Computed values

Within r2SCAN with semicore states, an O atom (bonded to 2 In and 1 Zn at 1.91 to 2.11 Å) in amorphous InGaZnO<sub>4</sub> (non-defective cell, melt-quench realization 4) (remark: such values missed their lab check; a learned potential made the glass) is found to have a ¹⁷O quadrupole coupling constant (C_Q) of 3.35 MHz.